Calculated properties

[GGA-PBE] tetragonal C1 Ge2 Si3 (I4̄m2), neutral Si-on-Ge antisite, pure-element reservoirs, 30-atom supercell (remark: doubtful: it includes the strain energy of another functional's geometry): formation energy E_f = -0.53 eV
[GGA-PBEsol] tetragonal Ge1 Hf1 N8 Si4 (I4̄), neutral O at an interstitial site, pure-element reservoirs, 28-atom supercell: formation energy E_f = -0.20 eV
[PET-MAD-S 1.6 (machine-learned potential)] hexagonal Mo1 Se2 Te2 W1 (P6̄m2), neutral Te-site vacancy, pure-element reservoirs, 24-atom supercell (remark: doubtful: it includes the strain energy of another functional's geometry): formation energy E_f = 2.05 eV
[SevenNet-0 (machine-learned potential)] cubic Nb3 Sb1 (Pm3̄n), neutral Nb-site vacancy, supercell size: 32 atoms, chemical potential limit: Nb-rich: formation energy E_f = 1.14 eV
[DFT-LDA] InGa4AlP6 (P3m1), neutral Al-on-P antisite (site 2 of 6), 36-atom cell, from the pure elements (remark: doubtful: it includes the strain energy of another functional's geometry): formation energy E_f = 2.48 eV
[GGA-PBEsol] monoclinic Pb5 S4 Se1 (C2/m), neutral Pb-site vacancy (site 1 of 3), pure-element reservoirs, 30-atom supercell: formation energy E_f = 2.22 eV
[r2SCAN+D3(BJ)] trigonal Al2 Cd1 O6 Sn1 (P3̄m1), neutral Li at an interstitial site, pure-element reservoirs, 30-atom supercell: formation energy E_f = -2.35 eV
[r2SCAN+D3(BJ)] γ-gallium selenide, neutral Se-on-Ga antisite (site 2 of 2), supercell size: 28 atoms, chemical potential limit: Se-rich (remark: doubtful: it includes the strain energy of another functional's geometry): formation energy E_f = 1.88 eV
[GGA-PBE] Sn3Ge2SiN8 (Pm), neutral Sn vacancy (site 1 of 3), 28-atom cell, from the pure elements: formation energy E_f = 7.51 eV
[SCAN] trigonal C1 Mo2 N3 Ta2 (P3m1), neutral Mo-site vacancy (site 2 of 2), pure-element reservoirs, 32-atom supercell (remark: doubtful: it includes the strain energy of another functional's geometry): formation energy E_f = 0.49 eV
[SevenNet-0 (machine-learned potential)] CuAl2-type Zr₂Fe, neutral H at an interstitial site, supercell size: 24 atoms, chemical potential limit: Zr-rich: formation energy E_f = -0.31 eV
[DFT-LDA] trigonal S3 Se3 Sn2 Ti1 (P3m1), neutral O at an interstitial site, pure-element reservoirs, 36-atom supercell (remark: doubtful: it includes the strain energy of another functional's geometry): formation energy E_f = -0.88 eV
[MACE-MPA-0 (machine-learned potential)] SrTaNO2 (C2/m), neutral Ta vacancy (site 2 of 3), 40-atom cell, from the pure elements: formation energy E_f = 9.91 eV
[PET-OMat-S (machine-learned potential)] LaCuOS (P4/nmm), neutral H interstitial, under +1% of biaxial strain in the (001) plane, 32-atom cell, from the pure elements: formation energy E_f = 1.44 eV
[PET-OMat-S (machine-learned potential)] tetragonal Cu2 Sc1 Zr1 (P4/mmm), neutral Zr-site vacancy, pure-element reservoirs, 32-atom supercell: formation energy E_f = 1.81 eV
[r2SCAN meta-GGA] Sn3S2Se (P-3m1), neutral Se interstitial, 24-atom cell, from the pure elements (remark: doubtful: it includes the strain energy of another functional's geometry): formation energy E_f = 3.51 eV
[GGA-PBEsol] ThGeSe (I4/mmm), neutral O interstitial, 30-atom cell, from the pure elements (remark: doubtful): formation energy E_f = -2.85 eV
[PET-OMAD-S (machine-learned potential)] Hf8C5 (R-3m), neutral C vacancy (site 1 of 3), 26-atom cell, C-rich: formation energy E_f = 2.86 eV
[MACE-MPA-0 (machine-learned potential)] monoclinic In1 N8 Sc4 Y3 (Pm), neutral Y-site vacancy (site 3 of 3), pure-element reservoirs, 32-atom supercell: formation energy E_f = 7.08 eV
[PET-MAD-S 1.6 (machine-learned potential)] monoclinic Mo1 Te8 W3 (Pm), neutral Te-site vacancy (site 3 of 8), pure-element reservoirs, 24-atom supercell (remark: doubtful: it includes the strain energy of another functional's geometry): formation energy E_f = 2.37 eV
[MACE-MPA-0 (machine-learned potential)] monoclinic Ga1 Li1 O4 Si1 (C2/m), neutral H at an interstitial site, pure-element reservoirs, 28-atom supercell: formation energy E_f = 0.83 eV
[r2SCAN meta-GGA] C15 TiCo₂ (Fd3̄m), neutral Co-site vacancy, supercell size: 24 atoms, chemical potential limit: Ti-rich (remark: doubtful: the cells may be in different spin or electronic states, so their differences needn't come from the stated change): formation energy E_f = -0.39 eV
[r2SCAN meta-GGA] tetragonal Ge1 Hf2 Si1 Te2 (P4̄m2), neutral Ge-on-Si antisite, pure-element reservoirs, 24-atom supercell (remark: doubtful: it relaxed to a cell whose proportions differ from the given one's by over 8%): formation energy E_f = 0.06 eV
[SevenNet-l3i5 (machine-learned potential)] orthorhombic Ga1 In2 N3 (Imm2), neutral H at an interstitial site, pure-element reservoirs, 30-atom supercell: formation energy E_f = 0.24 eV
[PBE+D3(BJ)] trigonal Al1 Ga2 In3 N6 (P31m), neutral Ga-on-In antisite, pure-element reservoirs, 36-atom supercell (remark: doubtful: it includes the strain energy of another functional's geometry): formation energy E_f = -1.56 eV
[r2SCAN meta-GGA] orthorhombic C1 Ge2 Si1 (Pmn2₁), neutral H at an interstitial site, pure-element reservoirs, 32-atom supercell (remark: doubtful: it includes the strain energy of another functional's geometry): formation energy E_f = 0.40 eV
[MACE-MPA-0+D3(BJ) (machine-learned potential)] monoclinic Ge1 O8 Ti3 (P2/m), neutral Ti-site vacancy (site 1 of 2), pure-element reservoirs, 48-atom supercell: formation energy E_f = 13.61 eV
[PET-OMat-S (machine-learned potential)] WFeCo2Sb2 (Pmma), neutral Sb vacancy (next to 5 Co, 4 Fe and 2 W), 24-atom cell, from the pure elements: formation energy E_f = -0.23 eV
[WC] tetragonal Ag1 Fe4 In1 O8 (I4̄m2), neutral O-site vacancy (next to 1 Ag and 3 Fe), pure-element reservoirs, 28-atom supercell (remark: doubtful: it includes the strain energy of another functional's geometry): formation energy E_f = 2.17 eV
[revPBE+D3(BJ)] trigonal gallium arsenide (P3m1), neutral Ga-on-As antisite, supercell size: 36 atoms, chemical potential limit: Ga-rich (remark: doubtful: it includes the strain energy of another functional's geometry): formation energy E_f = 1.19 eV
[SevenNet-0 (machine-learned potential)] Ge3Si3N8 (R-3m), neutral N vacancy (next to 3 Ge and 1 Si), 28-atom cell, from the pure elements: formation energy E_f = 2.63 eV
[GGA-PBE] tetragonal Ge2 Hf1 O8 Zr1 (I4̄), neutral O-site vacancy (site 1 of 2), pure-element reservoirs, 24-atom supercell: formation energy E_f = 3.76 eV